[r2SCAN meta-GGA] Ba2ZrTaS6 (space group P21/c): density = 5.11 g/cm3
[r2SCAN meta-GGA] Ca2LuBiO6 (space group #14): energy above hull (E_hull) = 0.0 meV atom⁻¹, cohesive energy = 5.46 eV atom⁻¹, density = 6.90 g/cm3, formation enthalpy with spin-orbit coupling = -2.631 eV atom⁻¹